We ran HSE06 ΔSCF on r2SCAN+rVV10 geometries on an F atom (bonded to W, and to Ge of the surface) of intact adsorbed WF6 on pristine p(2×2)-reconstructed Ge(100) with buckled dimers (surface coverage 0.78 nm⁻²) (remark: its lab check passed, but had no case like this; partly dissociated, with a bond stretched by over 18%) and found that its core-level F 1s binding energy (from the vacuum level of the adsorbate-free surface, calibrated to one measured line) is 689.32 eV.
When an F atom (bonded to W, and to Zr of the surface; one of 3 alike) of intact adsorbed WF6 on hydroxylated m-ZrO2(-111) at a bridging OH coverage of 4.5 nm⁻² (surface coverage 0.75 nm⁻²) is calculated with HSE06 ΔSCF on r2SCAN+rVV10 geometries (remark: its lab check passed, but had no case like this; a bond of the surface opens), the core-level F 1s binding energy (from the vacuum level of the adsorbate-free surface, calibrated to one measured line) is 689.76 eV.